First-principles data

In3AsSb2 (space group I-4m2, tetragonal), (100) plane strained biaxially by +1.5%, remaining dimensions unchanged by PBEsol -> nearest-neighbor distance averaged over all atoms 2.768 Å, distance from arsenic to the closest atom in its first coordination shell 2.705 Å, first-shell As bond distance (max.) 2.717 Å
ordered FeSe0.75Te0.25 (space group Pmm2, orthorhombic), (001) plane strained biaxially by +2%, remaining dimensions unchanged by PBEsol -> nearest-neighbor distance averaged over all atoms 2.474 Å, distance from iron to the closest atom in its first coordination shell 2.413 Å, first-shell Fe bond distance (max.) 2.618 Å
BaAl2ZrO6 (space group P21/m, monoclinic), fixed BaAl2TiO6 cell by PBEsol -> nearest-neighbor distance averaged over all atoms 1.859 Å, average nearest-neighbor distance at the 4-coordinate Zr site 2.007 Å
Ag6InSn (space group P4/mmm), +3% biaxial strain in the (001) plane, other dimensions held by LDA -> nearest-neighbor distance averaged over all atoms 2.948 Å, distance from tin to the closest atom in its first coordination shell 2.973 Å, first-shell Sn bond distance (max.) 2.980 Å
CuNi2O3 (space group C2/m, monoclinic), -2.4% axial strain along [001] at fixed cross-section by PBEsol -> nearest-neighbor distance averaged over all atoms 1.988 Å, distance from nickel to the closest atom in its first coordination shell 1.977 Å, first-shell Ni bond distance (max.) 2.079 Å
HfZrVN3 (space group P3m1, trigonal), +2.25% [11-20]/[0001] shear strain by r2SCAN (remark: doubtful) -> nearest-neighbor distance averaged over all atoms 2.162 Å, distance from zirconium to the closest atom in its first coordination shell 2.210 Å, first-shell Zr bond distance (max.) 2.329 Å
Mo5RuAl2 (space group P-4m2, tetragonal), (110) plane strained biaxially by +1.6%, remaining dimensions unchanged by PBEsol -> nearest-neighbor distance averaged over all atoms 2.536 Å, distance from aluminum to the closest atom in its first coordination shell 2.740 Å, first-shell Al bond distance (max.) 2.799 Å
TbNi4Si (space group Cmmm), +1% biaxial strain in the (001) plane, other dimensions held by PBE -> nearest-neighbor distance averaged over all atoms 2.465 Å, distance from silicon to the closest atom in its first coordination shell 2.368 Å, first-shell Si bond distance (max.) 2.430 Å
GaAlAsSb (space group P3m1, trigonal), +1% axial strain along [1-100] at fixed cross-section by PBE -> nearest-neighbor distance averaged over all atoms 2.562 Å, distance from aluminum to the closest atom in its first coordination shell 2.495 Å, first-shell Al bond distance (max.) 2.695 Å
FeCo2NiB2 (space group Cm, monoclinic), (001) plane strained biaxially by +2%, remaining dimensions unchanged by PBE -> nearest-neighbor distance averaged over all atoms 2.096 Å, distance from nickel to the closest atom in its first coordination shell 2.165 Å
Bi2O2S (space group I4/mmm), on the lattice of Bi2O2Se by PBE -> nearest-neighbor distance averaged over all atoms 2.543 Å, average nearest-neighbor distance at the 20-coordinate S site 3.579 Å
antiperovskite Na3OCl, fixed Na3OBr cell by PBE -> nearest-neighbor distance averaged over all atoms 2.495 Å, average nearest-neighbor distance at the 12-coordinate Cl site 3.259 Å
21R-SiC, +4.5% [0001]/[1-100] shear strain by PBEsol -> nearest-neighbor distance averaged over all atoms 1.875 Å, distance from silicon to the closest atom in its first coordination shell 1.872 Å, first-shell Si bond distance (max.) 1.906 Å
Co2AgCu (space group P-6m2, hexagonal), fixed Co2AgAl cell by PBE -> nearest-neighbor distance averaged over all atoms 2.558 Å, average nearest-neighbor distance at the 12-coordinate Cu site 2.610 Å
CsCdCl3 (space group R-3m, rhombohedral), fixed CsMnCl3 cell by PBEsol -> nearest-neighbor distance averaged over all atoms 2.770 Å, average nearest-neighbor distance at the 6-coordinate Cd site 2.576 Å
Au6SbAsO8 (space group P23, cubic), fixed Ag6SbAsO8 cell by r2SCAN -> nearest-neighbor distance averaged over all atoms 2.046 Å, average nearest-neighbor distance at the 4-coordinate Au site 2.347 Å
Ga3PAsSb (space group Imm2, orthorhombic), +2.4% axial strain along [001] at fixed cross-section by PBEsol -> nearest-neighbor distance averaged over all atoms 2.475 Å, distance from antimony to the closest atom in its first coordination shell 2.609 Å, first-shell Sb bond distance (max.) 2.611 Å
beta-GeBr4, (001) plane strained biaxially by +4.5%, remaining dimensions unchanged by r²SCAN+D3(BJ) -> nearest-neighbor distance averaged over all atoms 2.283 Å, distance from germanium to the closest atom in its first coordination shell 2.281 Å, first-shell Ge bond distance (max.) 2.285 Å
NiAl7 (space group C2/m, monoclinic), (001) plane strained biaxially by -2.25%, remaining dimensions unchanged by PBEsol -> nearest-neighbor distance averaged over all atoms 2.632 Å, distance from nickel to the closest atom in its first coordination shell 2.543 Å, first-shell Ni bond distance (max.) 2.757 Å
Zr2WMoS8 (space group Pm), +3% biaxial strain in the (001) plane, other dimensions held by PBE+D3(BJ) -> nearest-neighbor distance averaged over all atoms 2.464 Å, distance from zirconium to the closest atom in its first coordination shell 2.544 Å, first-shell Zr bond distance (max.) 2.640 Å
PbO2 (space group P42/mnm, tetragonal), fixed CrO2 cell by r2SCAN -> nearest-neighbor distance averaged over all atoms 1.868 Å, average nearest-neighbor distance at the 6-coordinate Pb site 1.906 Å
YLuSi2O7 (space group C2, monoclinic), +2.25% axial strain along [010] at fixed cross-section by PBEsol -> nearest-neighbor distance averaged over all atoms 1.751 Å, distance from yttrium to the closest atom in its first coordination shell 2.248 Å, first-shell Y bond distance (max.) 2.338 Å
ordered AlP0.375As0.625 (space group R3m, rhombohedral), (0001) plane strained biaxially by +2%, remaining dimensions unchanged by PBEsol -> nearest-neighbor distance averaged over all atoms 2.438 Å, distance from arsenic to the closest atom in its first coordination shell 2.475 Å, first-shell As bond distance (max.) 2.477 Å
ordered Sc0.75In0.25N (space group Pmmm, orthorhombic), +3% [100]/[010] shear strain by PBE -> nearest-neighbor distance averaged over all atoms 2.261 Å, distance from scandium to the closest atom in its first coordination shell 2.230 Å, first-shell Sc bond distance (max.) 2.291 Å
C15 ZrV2, (001) plane strained biaxially by +2.4%, remaining dimensions unchanged by r2SCAN -> nearest-neighbor distance averaged over all atoms 2.766 Å, distance from zirconium to the closest atom in its first coordination shell 3.053 Å, first-shell Zr bond distance (max.) 3.226 Å
HfSeTe, 2D form, ε_biax = +1.2% in plane by PBE -> nearest-neighbor distance averaged over all atoms 2.766 Å, distance between the outermost atomic planes 3.657 Å, distance from hafnium to the closest atom in its first coordination shell 2.695 Å, first-shell Hf bond distance (max.) 2.907 Å
WS2, 2D form, ε_biax = -1% in plane by PBEsol -> nearest-neighbor distance averaged over all atoms 2.393 Å, distance between the outermost atomic planes 3.159 Å, distance from tungsten to the closest atom in its first coordination shell 2.393 Å, first-shell W bond distance (max.) 2.393 Å
ordered W0.75Mo0.25Se2 (space group Imm2, orthorhombic), (010) plane strained biaxially by -2.25%, remaining dimensions unchanged by PBE+D3(BJ) -> nearest-neighbor distance averaged over all atoms 2.519 Å, distance from selenium to the closest atom in its first coordination shell 2.515 Å, first-shell Se bond distance (max.) 2.523 Å
Li5AuCl6 (space group C2/m), on the lattice of Li5AgCl6 by LDA -> nearest-neighbor distance averaged over all atoms 2.387 Å, average nearest-neighbor distance at the 6-coordinate Au site 2.719 Å
ordered SnS0.6Se0.4 (space group Imm2, orthorhombic), fixed Pb5S3Se2 cell by PBE -> nearest-neighbor distance averaged over all atoms 2.733 Å, average nearest-neighbor distance at the 6-coordinate Sn site 3.050 Å
Lu2GaAlO6 (space group R3), on the lattice of In2GaAlO6 by PBEsol -> nearest-neighbor distance averaged over all atoms 1.957 Å, average nearest-neighbor distance at the 6-coordinate Lu site 2.213 Å
MnCoB2 (space group Pmn21, orthorhombic), +1% axial strain along [100] at fixed cross-section by PBEsol -> nearest-neighbor distance averaged over all atoms 1.965 Å, distance from cobalt to the closest atom in its first coordination shell 2.079 Å, first-shell Co bond distance (max.) 2.128 Å